Simulation summary

| Compound | Symmetry | System | Method | Remark | Result |
|---|---|---|---|---|---|
| HfSnS2 | R-3m | - | rev-vdW-DF2 | - | mean density of states in a window of roughly ±0.2 eV centred on E_F 0.454 states/eV per atom; average Fermi velocity 6.760 10⁵ m/s |
| LuCuGe | P63/mmc | - | r²SCAN+SOC | - | volume 17.9 Å³/atom |
| IrPb2 | Fm-3m | - | hybrid DFT (HSE06) | - | theoretical energy band gap 0.00 eV |
| Hg2Zn2Se3Te | Cm | +2.4% biaxial strain in the (001) plane, other dimensions held | Stillinger-Weber (force field) | without LO-TO splitting | highest optical phonon frequency at Γ 292 1/cm |
| Ag8CuNi | Cmmm | -3% biaxial strain in the (001) plane | EAM (force field) | - | volume 15.9 Å³/atom |
| tetragonal SrCuIn2Sn | I4mm | - | hybrid DFT (HSE06) | doubtful: it includes the strain energy of another functional's geometry | E_form -0.39 eV/atom |
| rhombohedral ordered Cd0.75Hg0.25Te | R3m | +0.75% uniaxial strain along [1-100] | Stillinger-Weber (force field) | without LO-TO splitting | highest optical phonon frequency at Γ 202 1/cm |
| Pt4Cu | I4/mmm | - | DFT (r2SCAN) | - | E_form -0.06 eV/atom |
| orthorhombic Nb4W3Al | Pmmm | - | hybrid DFT (HSE06) | - | volume 16.7 Å³/atom |
| tetragonal MnAl (manganese aluminum) | P4/mmm | at 15 GPa | MACE-MPA-0 (machine-learned potential) | - | volume 11.8 Å³/atom |
| cubic VGaF3 | Pm-3m | - | hybrid DFT (HSE06) | doubtful: two programs disagree under PBEsol | maximum phonon frequency at Γ (simulation cell) 527.1 1/cm |
| Ta2NbCo6Cu3 | Immm | - | DFT (r2SCAN) | - | E_form 0.00 eV/atom |
| orthorhombic Ag2Au | Cmcm | - | DFT (r2SCAN) | - | crystal density 13.13 g/cm^3; mean nearest-neighbour (NN) spacing 2.892 Å; lattice parameter a 8.686 Å; cell parameter along the b axis 5.029 Å; c 4.780 Å; average Au-site bond length (12 nearest neighbors) 2.908 Å |
| orthorhombic Ag2MnZrSe4 | Fmm2 | - | PET-OMat-S+D3(BJ) (machine-learned potential) | - | E_form -0.51 eV/atom |
| orthorhombic Zn4SSe2Te | Pmm2 | +1.2% shear strain between [100] and [010] | DFT (PBEsol) | - | lowest ω_opt(Γ) (< 0 if imaginary) 50.18 1/cm |
| hexagonal TaVB4 | P6/mmm | - | MS-B86bl | - | mean density of states in a window of roughly ±0.2 eV centred on E_F 0.382 states/eV per atom |
| orthorhombic WMoIrNi | Pmmm | - | DFT (LDA) | - | E_form -0.15 eV/atom |
| Sn4Ge2SeTe5 | P3m1 | - | DFT (r2SCAN) | - | lowest ω_opt(Γ) (< 0 if imaginary) 24.52 1/cm |
| monoclinic Y4Te3Se2S2 | C2 | - | DFT (r2SCAN) | doubtful: the cell and its end members may not have kept one structure | Y4Te3S4–Y4Te3Se4 mixing energy (C2/m endmembers as reference) 12.39 meV per atom |
| cubic Nb3W5 | Im-3m | - | hybrid DFT (HSE06) | doubtful: it includes the strain energy of another functional's geometry | E_form -0.07 eV/atom |
| rock salt yttrium nitride | - | +3% uniaxial strain along [001] | DFT (r2SCAN) | - | lowest ω_opt(Γ) (< 0 if imaginary) -32.27 1/cm |
| SrAlSn | P-6m2 | - | PET-OMat-S (machine-learned potential) | - | E_form -0.40 eV/atom |
| orthorhombic MnReAl10 | Imm2 | - | DFT (r2SCAN) | - | average distance from Re to its 12 nearest neighbors 2.727 Å |
| tetragonal CsLiMnTe2 | I-4m2 | - | DFT (PBEsol) | not the ground state | largest single-site spin moment (m_max) 4.339 Bohr magnetons |